Q: What does ωB97M-V/SMD//B3LYP-D4 give for the transition state in the aqueous cleavage of the Ga-P bond of GaCl2(H2O)-PH2 (a cluster model of GaP) by OH⁻ (3 further explicit waters, etchant at 1 mol/L, hydrolysis; at this point: Ga-O forms, Ga-P breaks and H transfer)?
A: The Ga-P Wiberg bond order (bond to the leaving group) is 0.25, the intrinsic atomic orbital charge on the central Ga is 0.98 e, the intrinsic atomic orbital charge on the leaving P is -0.62 e and the Ga-O Wiberg bond order (forming bond) is 0.44.

Q: What does ωB97M-V/SMD//B3LYP-D4 give for the GaP model cluster GaCl$_{2}$(H$_{2}$O)-PH$_{2}$ at the first transition state of its gallium–phosphorus bond cleavage by HCl in aqueous medium (3 further explicit waters, etchant at 1 mol/L, its parts already together, a path on which the metal first binds the new group; at this point: H transfer)?
A: The Ga-P Wiberg bond order (bond to the leaving group) is 0.81, the intrinsic atomic orbital charge on the central Ga is 0.86 e and the intrinsic atomic orbital charge on the leaving P is 0.04 e.

Task: estimate the ωB97M-V/SMD//B3LYP-D4 result for the second intermediate in the aqueous oxidation of the Ga-P bond of Ga(OH)2(H2O)-PH2 (a cluster model of GaP) by H2O2 (3 further explicit waters, etchant at 1 mol/L, multistep oxidation; at this point: with the bond whole and a new group other than water on the metal after the oxidant has split).
Answer: Ga-P Wiberg bond order (bond to the leaving group) 0.50, intrinsic atomic orbital charge on the central Ga 1.17 e and intrinsic atomic orbital charge on the leaving P 0.76 e

Q: What does ωB97M-V/SMD//B3LYP-D4 give for the intermediate in the aqueous cleavage of the Ga-P bond of Ga(OH)2(H2O)-PH2 (a cluster model of GaP) by acid hydrolysis with H3O⁺ (6 further explicit waters, etchant at 1 mol/L, hydrolysis; at this point: with the bond whole and no new group other than water on the metal)?
A: The Ga-P Wiberg bond order (bond to the leaving group) is 0.44, the intrinsic atomic orbital charge on the central Ga is 1.24 e and the intrinsic atomic orbital charge on the leaving P is 0.22 e.